Computed values

Calculations on GaSnSb (P-3m1, no. 164) (uniaxial strain ∥ [1-100]: +3%, transverse dimensions constant) with MACE-MPA-0 (machine-learned potential) yield an energy relative to the unstrained cell of 5.500 meV/atom and a uniaxial stress, positive in tension of 1.777 GPa.

With GGA-PBEsol, we obtain for ordered Ga0.25Al0.75As (P-43m, no. 215) (biaxial ε_∥ = +1.5%, (001) plane) a volume of 23.3 Å³ per atom.

Calculations on Ni2Au (I4/mmm, no. 139) with EAM (force field) yield a bulk modulus of 132 GPa.

With LDA, we obtain for Ag3Ga2 (P-3m1) a density of states within about 0.2 eV of the Fermi level of 0.249 states/eV per atom.

In the lab, Sb2O3 (senarmontite, Fd-3m) shows a band gap of 4.2 eV. Calculations on diantimony trioxide (Fdd2, no. 43) with LDA yield a calculated band gap of 2.42 eV.

Calculations on SrRhZnAl2 (I4mm, no. 107) with HSE06 yield a formation energy of -0.53 eV per atom.

When AlSb (F-43m) is measured, the smallest direct gap is 2.27 eV (300 K). With N12-SX, we obtain for wurtzite AlSb (P63mc) a calculated smallest direct gap of 1.715 eV.

Calculations on SrInS2Cl (C2/m) (on the lattice of SrBiS2Cl) with GGA-PBEsol yield a calculated smallest direct gap of 1.346 eV.

Calculations on RhCu2In (I-4m2, no. 119) (in the RhZn2In lattice) with HSE06 yield a density of states within about 0.2 eV of the Fermi level of 0.327 states/eV per atom and a mean Fermi velocity of 8.257 10⁵ m/s.

Calculations on Ba2SrGa2 (P-3m1, no. 164) with HSE06 yield a density of states within about 0.2 eV of the Fermi level of 0.469 states/eV per atom, a shear modulus (Hill average) of 9.30 GPa, a Young's modulus (Hill average) of 23.69 GPa, an elastic constant C11 of 30.15 GPa, an elastic constant C12 of 16.17 GPa and an elastic constant C13 of 9.09 GPa.

With GGA-PBEsol, we obtain for ordered Al0.8Ga0.2Sb0.8As0.2 (Imm2, no. 44) a volume of 27.7 Å³ per atom.

With r²SCAN, we obtain for CrPbS2 (R-3m, no. 166) a formation energy of -0.82 eV per atom.